Computed values

compound	symmetry	case	theory	nearest-neighbour Al–S distance, charge state +3 [angstrom]	nearest-neighbour Al–S distance, charge state +1 [angstrom]
stibnite antimony(III) sulfide	#62	Al at an interstitial site	r2SCAN+rVV10	2.22	2.22